Calculated properties

## cubic InPd₃ [Pm3̄m]
GGA-PBEsol results
aggregate compressional wave velocity V_P: 4.541 km s⁻¹
transverse elastic wave velocity in the polycrystal: 2.054 km s⁻¹
elastic-constant Debye temperature T_D: 275.7 K